Calculated properties

[GGA-PBE] Sn2CGe [R3m], +0.75% biaxial strain in the (0001) plane (remark: doubtful): average electron speed at the Fermi level = 4.385 10⁵ m/s
[optB88-vdW] HfGe3O8 [P2, #3] (remark: doubtful: it includes the strain energy of another functional's geometry): formation energy = -2.16 eV/atom
[MEAM (force field)] hcp nickel: Hill-averaged shear modulus GH = 94.71 GPa, VRH-averaged elastic modulus E = 243.1 GPa, energy relative to the face-centred cubic (fcc) structure = 20.68 meV/atom, Voigt-Reuss-Hill Poisson ratio ν_VRH = 0.283, longitudinal sound velocity vl (polycrystalline) = 5.930 km/s, transverse elastic wave velocity in the polycrystal = 3.260 km/s; vs experiment: Ni (Fm-3m): shear modulus 76 GPa (electroformed), Young's modulus 207 GPa (bulk), Poisson's ratio 0.31 (293 K), transverse speed of sound 3 km/s (isotropic); Ni (phase not stated): longitudinal speed of sound 6.04 km/s (bulk (plate) velocity)
[GFN1-xTB (tight binding)] Al3P2As [Imm2], -2.25% uniaxial strain along [001]: strain energy per atom = 2.053 meV/atom, uniaxial stress (tension positive) = -1.311 GPa
[GGA-PBE] La2LuAlO6 [Cm, #8] (remark: without LO-TO splitting): highest-frequency Γ mode without LO–TO splitting = 608 cm⁻¹
[GGA-PBEsol] anti-Ruddlesden-Popper Ca4Sb2O: lowest optical phonon frequency at Γ (imaginary shown as negative) = 73.66 cm⁻¹
[HSE06@PBE] cesium hexafluorosilicate [Fm-3m, #225]: calculated bandgap energy = 9.08 eV
[vdW-DF-cx] AuZn [R-3m, #166]: density of states within about 0.2 eV of the Fermi energy = 0.292 states/eV per atom